First-principles data

Crystal, Symmetry, Case, Functional, Remark, Result, measured
Si2CO2, I-4m2, "sheet, 1 layer", HSE06@PBE, -, calculated energy band gap 3.95 eV, -
2H-silicon carbide, P6₃mc, "(101̄0)-oriented surface, 5.3 Å film, hydrogen-capped", PBE, -, E_vac − E_VBM 5.09 eV, -
SbI₃Cl₃F₅, P1, -, PBE+D3(BJ), -, ΔHf -1.26 eV/atom, -
VCoSi, F4̄3m, -, PET-OMat-S (machine-learned potential), without LO-TO splitting, highest phonon wavenumber at q = 0 (without LO–TO splitting) 356 1/cm, -
SnAl2O4, Ama2, -, PBEsol, -, V/N 14.0 Å3/atom, -
ThTe₂I₂, C2/m, "two-dimensional crystal, 3 layers", r2SCAN+D3(BJ), -, E_vac − E_VBM 5.62 eV, -
Y₃Sc₄InN₈, Pm, "neutral vacant Y site (VY) (site 3 of 3), 32-atom cell", PBEsol, "doubtful: the moment doesn't fit the electron count, so bands are partly filled on this k-mesh", net spin magnetization integrated over the cell 1.644 μB; max. atomic spin moment ms 0.265 μB, -
potassium magnesium hydride, Pm3̄m, "neutral vacant Mg site (VMg), 40-atom cell", r²SCAN, "doubtful: the moment doesn't fit the electron count, so bands are partly filled on this k-mesh", net spin magnetization integrated over the cell 1.851 μB; max. atomic spin moment ms 0.064 μB, -
Fe₂Co₃MnNi₂, Pmmm, -, PBEsol, -, density of states within about 0.4 eV of the Fermi energy 1.164 states/eV per atom; DOS spin polarization near EF -8.10 %; max. atomic spin moment ms 2.761 μB, -
Sc₂CSe, R3̄m, -, PBE, -, V/N 16.3 Å3/atom, -
ordered In₀.₅Ga₀.₅Sb, Pmn2₁, "(100)-oriented surface, 6.7 Å film", HSE06+D3(BJ), -, E_vac − E_VBM 5.27 eV, -
ordered Cs₀.₅Rb₀.₅O, Imm2, "(100)-oriented surface, 10.5 Å film", PBEsol, -, E_vac − E_VBM 2.00 eV, -
cesium tin(IV) iodide, Fm3̄m, "(111)-oriented surface, 20.9 Å film", PBE0@PBE, -, calculated energy band gap 1.83 eV, -
ordered Hg₀.₈Zn₀.₂Te, R3m, "(112̄0)-oriented surface, 6.8 Å film", r²SCAN, -, mean nearest-neighbour distance 2.740 Å; slab thickness between the outermost nuclei 5.073 Å; shortest interatomic distance d_min 2.596 Å, -
SnGe9, Cm, -, LDA, -, density of states within about 0.4 eV of the Fermi energy 0.051 states/eV per atom, -
hafnium silicate, Cmmm, "(010)-oriented surface, 6.6 Å film", PBEsol, doubtful: it includes the strain energy of another functional's geometry, surface energy σ 1.08 J/m², -
ordered Rb₃P₀.₅As₀.₅, P6̄m2, "(112̄0)-oriented surface, 9.2 Å film", PET-OMAD-S (machine-learned potential), -, surface energy σ 0.20 J/m², -
fluorite-type cobalt disilicide, -, "Bi replacing Si (BiSi), 1 in 16", r2SCAN+SOC, -, density of states within about 0.4 eV of the Fermi energy 0.301 states/eV per atom, -
lautite (CuAsS), -, "(001)-oriented surface, 10.7 Å film", r²SCAN, -, mean nearest-neighbour distance 2.219 Å; slab thickness between the outermost nuclei 9.791 Å; shortest interatomic distance d_min 2.130 Å, -
SiSn, Ama2, "(100) surface, 8.4 Å film, hydrogen-capped", WC, -, E_vac − E_VBM 4.51 eV, -
WMoSSe3, Pmn21, "neutral Se vacancy (site 3 of 3), 24-atom cell, from the pure elements", rVV10, -, formation energy E_f 2.84 eV, -
W3Ge2Si4, Fmm2, "neutral Ge-on-W antisite (next to 2 Ge and 8 Si), 27-atom cell", PBE, -, density of states within about 0.4 eV of the Fermi energy 0.251 states/eV per atom, -
rock-salt potassium chloride, Fm3̄m, -, PBEsol, -, "relative permittivity εr (electronic contribution, averaged over directions) 2.383; long-wavelength index of refraction (isotropic average) 1.544; optical anisotropy Δn (ne − no) 0.000", "electronic permittivity 2.17 (rocksalt, long-wavelength electronic), refractive index 1.49 (at 1064 nm)"
CdHgS2, Pmn21, "(110) surface, 14.6 Å film", PBE, -, CBM depth below vacuum 4.92 eV, -
SnSi3C4, P3m1, "(11-20) surface, 8.0 Å film", PBEsol, -, CBM depth below vacuum 4.56 eV, -
Sc2GaN3, Immm, "(010) surface, 8.9 Å film", WC, doubtful: it includes the strain energy of another functional's geometry, surface energy σ 1.07 J/m², -
ordered Hf₀.₂₅Ti₀.₇₅O₂, C222, -, HSE06, -, calculated width of the largest electronic gap close to EF 3.831 eV; calculated gap between the highest occupied and lowest unoccupied levels 3.831 eV, -
TiMo₂, P2₁/m, "(010)-oriented surface, 11.0 Å film", PBEsol, -, mean nearest-neighbour distance 2.618 Å; slab thickness between the outermost nuclei 8.813 Å; shortest interatomic distance d_min 2.571 Å, -
HfZrO4, Pmmn, "(100) surface, 3.6 Å film", HSE06@PBE, -, CBM depth below vacuum 1.88 eV, -
Sr₄H₃F₅, P4̄3m, -, PBE+D3(BJ), -, V/N 16.5 Å3/atom, -
HfWO₅, Pmma, "Nb replacing W (NbW), 1 in 4", PBEsol, doubtful, energy of substitution -0.46 eV, -
TaNb₂CN₂, Imm2, -, r²SCAN, -, density of states within about 0.2 eV of the Fermi energy 0.345 states/eV per atom, -